formula  space group  system  method  remark  result
(100)-oriented Sr2CaMoO6 surface  Pmmn, #59  terminated by O over O, from the bulk band edges  r2SCAN meta-GGA  -  ionization potential 6.11 eV
bixbyite In2O3  Ia-3  C on O's site next to F on O's site  HSE06 hybrid DFT  the host may rearrange around C_O–F_O(+5); C_O–F_O(+5) may not be converged  metastable transition level above valence band (+6/+5) 0.89 eV; metastable transition level below conduction band (+6/+5) 1.71 eV; metastable transition level above valence band (+5/+4) 2.12 eV; metastable transition level below conduction band (+5/+4) 0.48 eV
(110)-oriented LiCaMgSiN3 surface  C2/m, #12  terminated by N over LiCa, from the bulk band edges  r2SCAN meta-GGA  -  ionization potential 3.75 eV
(010)-oriented Pb3SnTe4 surface  Pmn2_1, #31  terminated by 2 Te over 2 Pb, from the bulk band edges  HSE06 hybrid DFT  -  ionization potential 4.56 eV
(010)-oriented ordered ZnSn0.5Ge0.5N2 surface  Pmn2_1, #31  terminated by Zn2N2 over SnGeN  r2SCAN meta-GGA  -  tensile surface stress averaged over directions -0.6 N/m
(10-1)-oriented FeGa2(PO4)3 surface  C2, #5  terminated by O over O and GaPO2  r2SCAN+U  -  filled surface states above valence top 0.18 eV; empty surface states below conduction bottom 0.69 eV; tensile surface stress averaged over directions 0.1 N/m
Hf3ZrN4  P63/mmc  -  r2SCAN meta-GGA  -  nearest neighbours (Hf–N) 2.23 Å; nearest neighbours (Zr–N) 2.34 Å
corundum (Al2O3)  -  germanium–carbon complex (Ge_Al–C_Al)  HSE06 hybrid DFT  C_Al–Ge_Al(-2) has rearranged away from the named sites; the host may rearrange around C_Al–Ge_Al(-2)  net spin moment (charge -2) 0 μB
Sr3GeO5  P4/ncc, #130  strontium-site vacancy, Wyckoff site 8f, x = 0.06, y = 0.94, z = 0.25  HSE06 hybrid DFT  -  transition level above valence band (0/-1) 0.52 eV; transition level below conduction band (0/-1) 4.11 eV; transition level above valence band (-1/-2) 1.08 eV; transition level below conduction band (-1/-2) 3.55 eV
tetragonal SrTiO3  I4/mcm, #140  diffusion of interstitial fluorine, singly negative  r2SCAN meta-GGA  -  migration barrier (within the (1 1 0) plane) 0.92 eV; upper bound on the migration barrier (in all three dimensions) 1.03 eV
Sc2O3  Ia-3  C migration by the interstitial mechanism, bixbyite, charge +4  r2SCAN meta-GGA  -  migration barrier (in all three dimensions) 1.92 eV
(20-1)-oriented Y2RhSi2 surface  C2/m, #12  terminated by Y over YSi  r2SCAN meta-GGA  -  tensile surface stress averaged over directions 1.6 N/m